First-principles data

- Mg3K6As4S14 (I213), temperature: 300: Boltzmann equation in r2SCAN r²SCAN-calculated mean κ_ph at 300 K 0.47 W/(m K), r2SCAN BTE phonon thermal conductivity κ_ph in the direction of poorest heat conduction at 300 K 0.47 W/(m K), highest-to-lowest directional ratio of lattice thermal conductivity κ_l at 300 K obtained by solving the BTE with r2SCAN force constants 1.00, average frequency-normalised phonon linewidth at 300 K (Boltzmann transport, r2SCAN) 4.83 %, relative coherence contribution to the lattice thermal conductivity at 300 K (BTE, r2SCAN) 53.54 %